First-principles data

When a surface Ru atom (bonded to 6 Al and 4 Ru; level with the surface's top heavy atom; one of 8 alike) of bare RuAl(110) surface is calculated with r2SCAN ΔSCF on r2SCAN+rVV10 geometries (remark: its lab check passed, but had no case like this), the core-level Ru 3d5/2 binding-energy shift (relative to the substrate's own line) is -0.13 eV, the initial-state part of the Ru 3d5/2 shift (relative to the substrate's own line) is 0.00 eV and the final-state (screening) part of the Ru 3d5/2 shift (relative to the substrate's own line) is -0.13 eV.